Simulation summary

We ran r2SCAN+rVV10 on a free-standing (010) slab of polar orthorhombic (Pca21) HfO₂ with 6 cation layers (polar axis c, with 2 NH3 taken up on each face per 26 Å² cell) (remark: not checked against measurements) and found that its avg. bond length of surface O (CN = 4) is 2.18 Å, its average q_Bader of surface O bound to 4 cations is -1.34 e, its average M–OH bond length for surface OH coordinated to 2 cations is 2.15 Å and its average Bader charge of surface OH bonded to 2 cations is -0.73 e.
When a free-standing (100) slab of polar orthorhombic (Pca21) Hf₀.₅Zr₀.₅O₂ with 6 cation layers (polar axis c, Hf and Zr in alternate planes, with 2 HCl taken up on each face per 26 Å² cell) is calculated with r2SCAN+rVV10 (remark: not checked against measurements), the average metal–oxygen bond distance for O bonded to 4 cations at the positively poled surface is 2.20 Å, the mean QTAIM charge of O with 4 nearest-neighbour cations at the polarisation's positive face is -1.34 e, the average M–OH distance for OH bridging 2 metal centers on the P+ side is 2.06 Å and the Bader charge averaged over OH species bonded to 2 cations at the surface with positive bound charge is -0.64 e.
When a freestanding ZrO₂ membrane with (010) faces and 6 cation layers, derived from the monoclinic P21/c polymorph (with 2 × (O added as a peroxide) on each face per 27 Å² cell) is calculated with r2SCAN+rVV10 (remark: not checked against measurements), the avg. bond length of surface O (CN = 4) is 2.21 Å, the average q_Bader of surface O bound to 4 cations is -1.35 e, the mean bond length of peroxide O bound to 2 cations (at the surface) is 2.17 Å and the mean Bader charge of peroxide O bound to 2 cations (at the surface) is -0.65 e.